{"compound": "attack of OH⁻, accompanied by N(CH3)4⁺, that cleaves the Si–N bond of Si(CH2SiH3)(OH)2-NHSiH3 (a molecular model of SiCN) in water", "system": "3 extra explicit H2O, [preassociated etchant] = 1 M, associative mechanism", "method": "LC-ωPBE-D3(BJ)/SMD//B3LYP-D4", "remark": "this method missed its lab check", "ΔGRC relative to isolated reactants (T = 25 °C) [kJ/mol]": -11.6, "ΔG of TS1 for Si-O bond formation at 25 °C with respect to the separate reactants [kJ/mol]": 50.6, "free energy of intermediate 1 (adduct) at 25 °C with respect to the separated reactants [kJ/mol]": 23.7, "Gibbs free energy change from the isolated reactants to the second transition state (hydrogen transfer) at 25 °C [kJ/mol]": 52.2, "ΔG(separated reactants → adduct Int2) at 25 °C [kJ/mol]": 46.4, "free energy of the third transition state (Si-N bond breaking) with respect to the isolated reactants at 25 °C [kJ/mol]": 55.6}
{"compound": "the aqueous cleavage of the Si-O bond of Si(OH)2-O in the ring Si(OH)2O(SiH2O) (a cluster model of strained SiO2) by HF with H3PO4", "system": "3 further explicit waters, etchant at 1 mol/L, its parts already together, associative path", "method": "ωB97M-V/C-PCM//B3LYP-D4", "remark": "this method missed its lab check", "ΔGRC relative to isolated reactants (T = 25 °C) [kJ/mol]": 11.1, "Gibbs free energy of the first transition state (Si-F bond formation and H transfer) relative to the separated reactants at 25 °C [kJ/mol]": 22.9, "Gibbs free energy of the intermediate (adduct) relative to the separated reactants at 25 °C [kJ/mol]": -16.2, "Gibbs free energy of the product complex relative to the separated reactants at 25 °C [kJ/mol]": -97.0}
{"compound": "splitting of Si(OH)3-Si(GeH3)3 (a cluster standing in for SiGe) at its Si-Si bond by HF in water", "system": "3 extra explicit H2O, [etchant] = 1 M, associative pathway", "method": "LC-ωPBE-D3(BJ)/SMD//B3LYP-D4", "remark": "this method missed its lab check", "ΔGRC relative to isolated reactants (T = 25 °C) [kJ/mol]": 15.6, "Gibbs free energy of the first transition state (Si-F bond formation and H transfer) relative to the separated reactants at 25 °C [kJ/mol]": 55.2, "free energy of intermediate 1 (adduct) at 25 °C with respect to the separated reactants [kJ/mol]": 35.9, "Gibbs free energy ΔG at 25 °C of the second transition state, in which the Si–Si bond breaks, referenced to infinitely separated reactants [kJ/mol]": 80.2, "G_rel of intermediate 2 after bond scission and attachment of a new group to the center (25 °C, reference: separated reactants) [kJ/mol]": 59.1, "G(TS3, 3 H transfers) − ΣG(isolated reactants) at 25 °C [kJ/mol]": 65.3}
{"compound": "the aqueous cleavage of the Si-O bond of Si(OSiH3)3-OH (a cluster model of SiO2) by H3PO4 with H3O⁺", "system": "3 further explicit waters, etchant at 1 mol/L, its parts already together, associative path", "method": "LC-ωPBE-D3(BJ)/SMD//B3LYP-D4", "remark": "this method missed its lab check", "ΔGRC relative to isolated reactants (T = 25 °C) [kJ/mol]": 29.2, "Gibbs free energy of the first transition state (Si-O bond formation and H transfer) relative to the separated reactants at 25 °C [kJ/mol]": 62.4, "Gibbs free energy of the intermediate (adduct) relative to the separated reactants at 25 °C [kJ/mol]": 61.2, "Gibbs free energy of the product complex relative to the separated reactants at 25 °C [kJ/mol]": 13.4}